Computed values

| Formula | Symmetry | Theory | Lowest optical-branch frequency at the BZ center (negative for an imaginary mode) [cm-1] | Mean clamped-ion dielectric constant | Isotropically averaged refractive index n(λ → ∞) | Refractive index difference ne − no |
|---|---|---|---|---|---|---|
| Ba4H4At3I | I4mm | GGA-PBEsol | 48.65 | 5.269 | 2.296 | 0.023 |